First-principles data

| formula | space group | case | functional | remark | result |
|---|---|---|---|---|---|
| PbAs2O6 | P-31m | Mo on As's site | r²SCAN with HSE06 band edges | - | zero-phonon line energy E_ZPL for capture of an electron by the defect with charge +1 2.20 eV; relaxation energy E_rel (electron capture, initial charge +1) 0.77 eV; mean energy of the phonons coupled to electron capture by a center of charge +1 66 meV; lower bound on the Huang–Rhys factor S for electron capture in charge state +1 11.6; classical CC-diagram barrier to nonradiative electron trapping by a defect of charge +1 0.67 eV; E_em (radiative e⁻ capture, initial charge +1) 1.44 eV |
| cubic Al₂Ni₆Y₃ | Im-3m, No. 229 | V_Ni⁰ defect, Ni-rich | DFT (r2SCAN) | - | unrelaxed defect formation energy 1.89 eV; total magnetic moment change ΔM 0.0 μB |
| ThCr2Si2-type Ir₂LaSi₂ | - | (001) slab, half a layer of La termination above Si | DFT (r2SCAN) | - | surface energy σ 1.45 J/m² |
| hexagonal NiZr₅Sb₃ | P6₃/mcm, No. 193 | (0001) slab, half a layer of Zr₂Ni termination above Zr₃Sb₃ | DFT (r2SCAN) | - | surface energy σ 1.42 J/m² |
| triclinic Al₄Ba₃O₉ | P-1, No. 2 | V_Al⁰ defect, site 2i at 0.43 0.82 0.91, Al-rich | DFT (r2SCAN) | - | formation energy E_f 11.30 eV |
| La4N2Se3 | C2/c | (101) surface, ending in N over LaSe, from the bulk band edges | hybrid DFT (HSE06) | - | valence band maximum below the vacuum level 4.69 eV |
| α-Al₂O₃ | R-3c, No. 167 | C_Al–F_O complex | hybrid DFT (HSE06) | C_Al–F_O can rearrange into a lower defect | metastable (-1/0) thermodynamic transition level above the valence band edge 5.63 eV; metastable (-1/0) thermodynamic transition level below the conduction band edge 2.48 eV; metastable (-2/-1) thermodynamic transition level above the valence band edge 5.29 eV; metastable (-2/-1) thermodynamic transition level below the conduction band edge 2.81 eV |
| CuB(S₀.₆₂₅Se₀.₃₇₅)₂ | I-42d, No. 122 | randomly substituted solid solution | DFT (r2SCAN) | - | ΔH_mix 12.3 meV/atom; regular solution parameter Ω 0.105 eV per shared site; theoretical density 4.78 g cm⁻³; excess volume relative to Vegard's law 0.0 % |
| trigonal CaBr₂·6H₂O | P321, No. 150 | N_O defect, site 3e at 0.3 0 0 | r²SCAN+rVV10 with HSE06 band edges | - | number of unpaired spins in charge state +1 0.00; number of unpaired spins in charge state 0 1; number of unpaired spins in charge state -1 0.00 |
| monoclinic Ga₂O₃ | - | Cl_O–Li_Ga complex | PBE0 | - | complex binding energy (Cl_O⁺¹ + Li_Ga⁰ → (Cl_O–Li_Ga)⁺¹, positive = bound) 1.24 eV; complex binding energy (Cl_O⁺¹ + Li_Ga⁻¹ → (Cl_O–Li_Ga)⁰, positive = bound) 1.55 eV; complex binding energy (Cl_O⁺¹ + Li_Ga⁻² → (Cl_O–Li_Ga)⁻¹, positive = bound) 1.85 eV |
| rhombohedral DyRbO₂ | R-3m, No. 166 | Pr_Dy defect, in the growth that favours it most | r²SCAN with HSE06 band edges | - | defect formation energy of the 0 charge state for E_F at the valence band edge 0.12 eV; defect formation energy of the -1 charge state for E_F at the valence band edge 5.57 eV |
| Sr5Ge2N6 | C2/c | interstitial Sr | hybrid DFT (HSE06) | further charges may be stable | (+1/+2) thermodynamic transition level above the valence band edge 2.48 eV; (+1/+2) thermodynamic transition level below the conduction band edge 0.03 eV; (0/+1) thermodynamic transition level above the valence band edge 2.51 eV; (0/+1) thermodynamic transition level below the conduction band edge 0.00 eV |
| Ba13Sn8Si6As22 | I-42m | Ba vacancy, site 16j at 0.13 0.37 0.58, in the growth that favours it most | r²SCAN+rVV10 with HSE06 band edges | - | defect formation energy of the 0 charge state for E_F at the valence band edge 1.84 eV; defect formation energy of the -1 charge state for E_F at the valence band edge 1.87 eV; defect formation energy of the -2 charge state for E_F at the valence band edge 1.98 eV |
| orthorhombic ordered Cd₀.₂Zn₀.₈Te₀.₈Se₀.₂ | Imm2, No. 44 | Te_Se defect, in the growth that favours it most | r²SCAN+rVV10 with HSE06 band edges | - | defect formation energy of the 0 charge state for E_F at the valence band edge -0.03 eV |
| monoclinic TiAl₄O₈ | C2/m, No. 12 | (20-1) slab, O termination above Al, from the bulk band edges | DFT (r2SCAN) | - | electron affinity (EA) 6.31 eV |
| tetragonal Ge₅AsTe₄ | I4/mmm, No. 139 | (103) slab, Ge termination above Te and Ge | r²SCAN+rVV10 | - | vacuum work function 4.71 eV |